Computed values

According to PBEsol, Ga substituting for B in LaMn2BSi2 in P4/mmm (1 in 4) has a density of states within about 0.4 eV of the Fermi energy of 0.628 states/eV per atom, an electron spin polarization in an energy window around E$_F$ of -13.18 %, a net μ$_{spin}$ per cell of 4.262 μ_B and a largest single-site spin moment (m$_{max}$) of 0.815 μ_B.

According to r2SCAN, Fe at the Co position in tetragonal VCoPtPd in I$\bar{4}$m2 (1/8 substitution) (remark: doubtful) has a density of states within about 0.4 eV of the Fermi energy of 0.671 states/eV per atom, an electron spin polarization in an energy window around E$_F$ of -54.95 %, a net μ$_{spin}$ per cell of 2.961 μ_B and a largest single-site spin moment (m$_{max}$) of 3.133 μ_B.

At the r2SCAN+SOC level, Mo at the Au position in rhombohedral Ni$_2$AuSn$_4$ in R$\bar{3}$m (1/4 substitution) shows a density of states within about 0.4 eV of the Fermi energy of 0.401 states/eV per atom.

According to r2SCAN+D3(BJ), Hf2Pt3Se5Te5 in P1 has a density of states within about 0.4 eV of the Fermi energy of 0.284 states/eV per atom.